DFT-HSE06 run on corundum (Al₂O₃), C_Al-C_Al pair, ground-state structure at each charge state q (remark: the supercell may bias an open shell's anisotropy; a charge isn't stable at this strain; not checked against measurements) finished: thermodynamic transition level ε(+4/+3) relative to the valence band maximum under -2% biaxial strain in the (001) plane = -0.095 eV
DFT-HSE06 run on baddeleyite-type HfO₂, Hᵢ-Mg_Hf pair, ground-state structure at each charge state q (remark: the pair may not be bound; it may have changed its form; not checked against measurements) finished: thermodynamic transition level ε(-1/-3) relative to the valence band maximum under -2% biaxial strain in the (001) plane = 4.841 eV
DFT-HSE06 run on hexagonal GaN, Nᵢ-Hᵢ pair, ground-state structure at each charge state q (remark: the pair may not be bound; it may have changed its form; a charge isn't stable at this strain; not checked against measurements) finished: thermodynamic transition level ε(+2/+1) relative to the valence band maximum under -2% biaxial strain in the (001) plane = -0.015 eV
DFT-HSE06 run on beta-Si₃N₄, C_Si, ground-state structure at each charge state q (remark: the supercell may bias an open shell's anisotropy; a charge isn't stable at this strain; not checked against measurements) finished: thermodynamic transition level ε(+1/0) relative to the valence band maximum under -2% biaxial strain in the (001) plane = -0.254 eV
DFT-HSE06 run on wurtzite AlN [P63mc], B on Al's site next to Si on Al's site, in its lowest form at each charge (remark: it may have changed its form; a charge isn't stable at this strain; not checked against measurements) finished: thermodynamic transition level ε(+1/0) relative to the valence band maximum under -2% biaxial strain in the (001) plane = 5.389 eV